Computed values

Within r²SCAN, PuPd5 in Cmmm is found to have a Pu atomic magnetic moment μ(Pu) of 4.25 μ_B.

UPu₂Cl₈ in No. 12 was studied in r²SCAN+rVV10, where its U atomic magnetic moment μ(U) equals -2.74 μ_B and its Pu atomic magnetic moment μ(Pu) equals 5.11 μ_B.

MgCoZn₂ in No. 139 was studied in r²SCAN, where its Co atomic magnetic moment μ(Co) equals 1.37 μ_B and its Zn atomic magnetic moment μ(Zn) equals -0.04 μ_B.

LaP₆N₁₂H₄ in No. 39 was studied in r²SCAN, where its La atomic magnetic moment μ(La) equals 0.22 μ_B.

Within r²SCAN, CrNi₁₄Ge in No. 123 is found to have a Cr atomic magnetic moment μ(Cr) of -2.68 μ_B.

Within r²SCAN, Eu2MgH6 in P-3m1 is found to have a Eu atomic magnetic moment μ(Eu) of 6.70 μ_B.

CoIr in No. 12 was studied in r²SCAN, where its Co atomic magnetic moment μ(Co) equals 2.12 μ_B and its Ir atomic magnetic moment μ(Ir) equals 0.55 μ_B.

Within r²SCAN+rVV10, LiPuBr₃ in No. 11 is found to have a Pu atomic magnetic moment μ(Pu) of 5.29 μ_B.

Within r²SCAN, Np₃P₄ in No. 220 is found to have a Np atomic magnetic moment μ(Np) of 3.02 μ_B and a P atomic magnetic moment μ(P) of -0.20 μ_B.

Fe₄NiRh₃ in No. 139 was studied in r²SCAN, where its Fe atomic magnetic moment μ(Fe) equals 3.35 μ_B and its Ni atomic magnetic moment μ(Ni) equals 0.90 μ_B.

Within r²SCAN, Na₃Cr₃SnSe₈ in No. 166 is found to have a Cr atomic magnetic moment μ(Cr) of 2.95 μ_B and a Sn atomic magnetic moment μ(Sn) of 0.05 μ_B.

YFeCo₂ in No. 166 was studied in r²SCAN, where its Co atomic magnetic moment μ(Co) equals 1.64 μ_B.

La3UO7 in Cmcm was studied in r²SCAN+U, where its U atomic magnetic moment μ(U) equals 0.88 μ_B.

Mn6RhPt in P4/mmm was studied in r²SCAN, where its Rh atomic magnetic moment μ(Rh) equals 0.15 μ_B and its Pt atomic magnetic moment μ(Pt) equals 0.09 μ_B.

Ac₂MgVO₆ in No. 148 was studied in r²SCAN+U, where its V atomic magnetic moment μ(V) equals 0.80 μ_B.

Within r²SCAN, Sr5Cu2Zn in I4/mcm is found to have a Zn atomic magnetic moment μ(Zn) of 0.19 μ_B.